First-principles data

[DFT (LDA)] ordered NbAs0.5P0.5 (Imm2), (010) surface plane, 5.1 Å slab: average DOS within approximately ±0.2 eV of the Fermi level = 0.917 states/eV per atom
[DFT-r2SCAN] ordered Mg0.125Cd0.125Zn0.75O (Pm): electron effective mass m* = 0.20 m₀
[rev-vdW-DF2] ditantalum pentoxide (Cm), neutral Ta_i, 42-atom supercell, Ta-rich conditions (remark: doubtful: it includes the strain energy of another functional's geometry): ΔE_f = 2.02 eV
[SevenNet-0 (machine-learned potential)] Au2Cu (P-3m1), (0001) surface, 6.6 Å film: surface energy γ = 0.54 J/m2
[revPBE] ordered In0.5Ga1.5O3 (R3), Ge_Ga (site 1 of 3), 1/12 substitution (remark: doubtful: it includes the strain energy of another functional's geometry): substitution energy E_sub = 1.63 eV
[DFT-PBE] ordered W0.5Mo0.5O3 (P4mm), vanadium on the tungsten site, biaxial ε_∥ = -1.5% on (001), doping level 1/4: lattice constant a = 5.251 Å, lattice constant c = 4.205 Å, average bond length at the dopant site (5 nearest neighbors) = 1.822 Å, volume change per atom = 0.836 %
[TPSS] ordered Ga0.375Al0.625Sb0.875As0.125 (P1): electron effective mass m* = 0.05 m₀
[PBE+D3(BJ)] akimotoite (magnesium metasilicate), (0001) surface plane, 4.6 Å slab: theoretical direct band gap = 3.670 eV; vs lab value: bulk MgSiO3 (enstatite, Pbca): band gap 8.8 eV (300 K, normal-incidence specular reflectance)
[r2SCAN+D3(BJ)] cubic perovskite calcium metastannate: polycrystalline P-wave velocity = 7.577 km/s, isotropic aggregate V_S = 4.240 km/s, Debye characteristic temperature from elastic data = 599.3 K; vs lab value: CaSnO3 (orthorhombic, Pnma): longitudinal speed of sound 6.97 km/s (polycrystal); CaSnO3 (perovskite structure, Pnma): transverse speed of sound 3.87 km/s (polycrystal)
[DFT-PBE] L12 FePd3 (Pm-3m): magnetic moment per atom = 1.05 μ_B/atom; vs lab value: saturation moment per atom 1 μB (Cu3Au type, approximate value)
[DFT-PBE] TiNbCu2 (P2/m), (100) surface, 9.6 Å film: work function Φ = 3.79 eV
[DFT-PBEsol] tin silicide SnSi11 (P-4m2), neutral Sn_Si (site 1 of 6), 24-atom supercell, Sn-rich conditions: ΔE_f = 0.55 eV
[DFT (LDA)] ordered TiGe0.25Si1.75 (C2), Ga_Si (site 1 of 5), 14.3% Ga doping: average DOS within approximately ±0.4 eV of the Fermi level = 0.425 states/eV per atom
[DFT-PBEsol] yttrium scandium indium nitride Y3Sc4InN8 (Pmmm), neutral Va_Y (site 2 of 3), 32-atom supercell, elemental reference states: ΔE_f = 9.30 eV
[HSE06@PBE] aluminum orthotantalate (C2/m), (100) surface plane, 11.6 Å slab: VBM depth below vacuum = 8.89 eV
[DFT-PBE] ordered CdSe0.125S0.125Te0.75 (Cm): directional harmonic mean hole mass ⟨1/m_h*⟩⁻¹ = 0.167 m₀, formation energy referenced to the Pm phases of Cd4SeTe3 and Cd4STe3 = 0.298 meV per atom